DFT results

Within r2SCAN, Ba₂Nb₅O₉ (space group P4/mmm, no. 123) is found to have a DOS within ~0.4 eV of E_F of 0.175 states/eV per atom.
Ge replacing Al (Ge_{Al}) in Pd₃Al (space group I4/mcm, no. 140) (on 1 of 8 sublattice sites) was studied in optB88-vdW, where its DOS within ~0.4 eV of E_F equals 0.546 states/eV per atom.
Within TM, Sc3P (space group Pnma) is found to have a DOS within ~0.4 eV of E_F of 1.023 states/eV per atom.
Within PBEsol, Ni replacing Si (Ni_{Si}) in CrMnIrSi (space group F4̄3m, no. 216) (on 1 of 8 sublattice sites) (remark: doubtful) is found to have a DOS within ~0.4 eV of E_F of 0.560 states/eV per atom, an electron spin polarization in an energy window around E_F of 57.32 %, a M_tot per cell of 12.69 μ_B and a largest on-site spin moment of 2.907 μ_B.
Ti replacing Sc (Ti_{Sc}) (site 1 of 3) in YSc₃Cu₄ (space group P4/mmm, no. 123) (on 1 of 12 sublattice sites) was studied in r2SCAN+SOC, where its DOS within ~0.4 eV of E_F equals 0.731 states/eV per atom.
Mn replacing Fe (Mn_{Fe}) in Nb₂FeGa₃ (space group P6₃/mmc, no. 194) (on 1 of 6 sublattice sites) was studied in r2SCAN, where its DOS within ~0.4 eV of E_F equals 0.453 states/eV per atom, its electron spin polarization in an energy window around E_F equals -25.93 %, its M_tot per cell equals 13.86 μ_B and its largest on-site spin moment equals 2.860 μ_B.
Within r2SCAN, a neutral Y-site vacancy (V_{Y}) in YRhPt (space group Imma, no. 74) (simulation box of 36 atoms) is found to have a DOS within ~0.4 eV of E_F of 0.693 states/eV per atom.
Within r2SCAN, Ti₄MnAu₃ (space group P4/mmm, no. 123) is found to have a DOS within ~0.4 eV of E_F of 0.712 states/eV per atom, an electron spin polarization in an energy window around E_F of 8.86 % and a largest on-site spin moment of 0.824 μ_B.
Within optB88-vdW, Ga replacing In (Ga_{In}) (12-fold site) in CaZnIn₅ (space group P4/mmm, no. 123) (on 1 of 20 sublattice sites) is found to have a DOS within ~0.4 eV of E_F of 0.441 states/eV per atom.
Ta4CoIr3Ge4 (space group Pm) was studied in r2SCAN, where its DOS within ~0.4 eV of E_F equals 0.352 states/eV per atom and its energy of mixing ΔE_mix (reference states: TaCoGe and TaIrGe, both in space group Pnma) equals 3.630 meV/atom.
Mg₄NiCu (space group P4/mcc, no. 124) was studied in M11-L, where its DOS within ~0.4 eV of E_F equals 0.384 states/eV per atom.
Within PBEsol, a neutral Ge antisite on the Si site (Ge_{Si}) (next to 1 Ge and 3 Si) in SnSiGe₂ (space group P3m1, no. 156) (simulation box of 32 atoms) (remark: doubtful) is found to have a DOS within ~0.4 eV of E_F of 0.190 states/eV per atom.